DFT results

| compound | system | method | remark | bond dissociation energy at 0 K [eV] |
|---|---|---|---|---|
| gas-phase dissociation MoCl(PMe3) → Mo(PMe3) + Cl | - | PBE0-D3(BJ)//ωB97X-D3(BJ) | not checked against measurements; a ground state's spin is unsure | 5.00 |
| the gas-phase dissociation LaCl3(C2H4) → LaCl3 + C2H4 | - | r2SCAN-D4//ωB97X-D3(BJ) | not checked against measurements | 0.66 |
| cleavage of the AlCl3–NH3 bond in gas-phase AlCl3(NH3) | - | PBE0-D3(BJ)//ωB97X-D3(BJ) | not checked against measurements | 1.60 |
| the gas-phase dissociation Hdmpd → (CH3)2CCHCCH2 + CH3 | parent molecule: 2,4-dimethyl-1,3-pentadiene | r2SCAN-D4//ωB97X-D3(BJ) | not checked against measurements | 3.20 |
| the gas-phase dissociation WCl(OH) → W(OH) + Cl | - | CCSD(T)//ωB97X-D3(BJ) | not checked against measurements; a ground state's spin is unsure | 4.77 |
| gas-phase dissociation GaH(OEt) → Ga(OEt) + H | - | B2GP-PLYP-D3(BJ)//ωB97X-D3(BJ) | not checked against measurements | 0.99 |
| the gas-phase dissociation SbH2Br → SbH2 + Br | - | B2GP-PLYP-D3(BJ)//ωB97X-D3(BJ) | not checked against measurements | 2.67 |
| the gas-phase dissociation Ir(MeCp)(C4H6) → Ir(MeCp) + 1,3-C4H6 | ligand: butadiene | ωB97M-V//ωB97X-D3(BJ) | not checked against measurements | 4.72 |
| the gas-phase dissociation SnH2(PH3) → SnH(PH3) + H | - | B2GP-PLYP-D3(BJ)//ωB97X-D3(BJ) | not checked against measurements | 2.58 |
| gas-phase dissociation Ir(MeCp) → Ir + MeCp | - | r2SCAN-D4//ωB97X-D3(BJ) | not checked against measurements; includes a large, rough spin-orbit shift | 2.99 |
| the gas-phase dissociation OsI4 → OsI3 + I | - | B2GP-PLYP-D3(BJ)//ωB97X-D3(BJ) | not checked against measurements | 2.64 |
| gas-phase dissociation YCl2(OMe) → YCl(OMe) + Cl | - | CCSD(T)//ωB97X-D3(BJ) | not checked against measurements | 5.29 |
| dissociation of GeHFCl$_{2}$ into GeHCl$_{2}$ and F in the gas phase | - | PBE0-D3(BJ)//ωB97X-D3(BJ) | not checked against measurements | 5.10 |
| cleavage of the C$_{2}$H$_{3}$–CH$_{3}$ bond in gas-phase C$_{3}$H$_{6}$ | parent molecule: propene | r2SCAN-D4//ωB97X-D3(BJ) | not checked against measurements | 3.95 |
| bond scission in a free Cu(NH$_{2}$) molecule yielding Cu and NH$_{2}$ | - | B2GP-PLYP-D3(BJ)//ωB97X-D3(BJ) | not checked against measurements | 2.54 |
| the gas-phase dissociation V(O)Me3 → VMe3 + O | - | ωB97M-V//ωB97X-D3(BJ) | not checked against measurements; unsure, as CCSD(T) disagrees | 6.26 |
| gas-phase dissociation IrCp(CO)(NMe3) → Ir(CO)(NMe3) + Cp | - | PBE0-D3(BJ)//ωB97X-D3(BJ) | not checked against measurements | 2.99 |
| dissociation of VOCl$_{2}$ into VOCl and Cl in the gas phase | - | CCSD(T)//ωB97X-D3(BJ) | not checked against measurements; some of this molecule's thresholds have a large triples correction | 4.25 |
| dissociation of SnF(OH)$_{2}$ into Sn(OH)$_{2}$ and F in the gas phase | - | r2SCAN-D4//ωB97X-D3(BJ) | not checked against measurements | 3.08 |
| the gas-phase dissociation S(OH)(OEt) → S(OH) + OEt | - | CCSD(T)//ωB97X-D3(BJ) | not checked against measurements; a structure keeps a stray imaginary mode | 2.78 |
| gas-phase dissociation GeMe3Br → GeMe3 + Br | - | r2SCAN-D4//ωB97X-D3(BJ) | not checked against measurements | 3.86 |
| dissociation of HfF$_{4}$(AsH$_{3}$) into HfF$_{3}$(AsH$_{3}$) and F in the gas phase | - | r2SCAN-D4//ωB97X-D3(BJ) | not checked against measurements | 6.92 |
| dissociation of ScCl$_{3}$(PH$_{3}$) into ScCl$_{2}$(PH$_{3}$) and Cl in the gas phase | - | CCSD(T)//ωB97X-D3(BJ) | not checked against measurements | 5.51 |
| gas-phase dissociation RuEt(CO)2 → Ru(CO)2 + C2H5 | - | PBE0-D3(BJ)//ωB97X-D3(BJ) | not checked against measurements | 2.55 |
| dissociation of As$_{2}$H$_{4}$ into AsH$_{2}$AsH and H in the gas phase | parent molecule: diarsane | PBE0-D3(BJ)//ωB97X-D3(BJ) | not checked against measurements | 2.95 |
| the gas-phase dissociation ZrCl3(OSiMe3) → ZrCl3 + OSiMe3 | - | r2SCAN-D4//ωB97X-D3(BJ) | not checked against measurements | 5.63 |
| gas-phase dissociation InMe2(PH3) → InMe2 + PH3 | - | PBE0-D3(BJ)//ωB97X-D3(BJ) | not checked against measurements | 0.27 |
| dissociation of RuF(OH) into Ru(OH) and F in the gas phase | - | B2GP-PLYP-D3(BJ)//ωB97X-D3(BJ) | not checked against measurements | 5.12 |
| the gas-phase dissociation TaF5(NH3) → TaF5 + NH3 | - | PBE0-D3(BJ)//ωB97X-D3(BJ) | not checked against measurements | 1.28 |
| gas-phase dissociation MoCl4(OEt) → MoCl4 + OEt | - | PBE0-D3(BJ)//ωB97X-D3(BJ) | not checked against measurements; a structure keeps a stray imaginary mode | 2.16 |
| cleavage of the PH$_{2}$–CF$_{3}$ bond in gas-phase PH$_{2}$(CF$_{3}$) | - | CCSD(T)//ωB97X-D3(BJ) | not checked against measurements | 3.07 |
| the gas-phase dissociation CrH → Cr + H | - | B2GP-PLYP-D3(BJ)//ωB97X-D3(BJ) | not checked against measurements | 2.13 |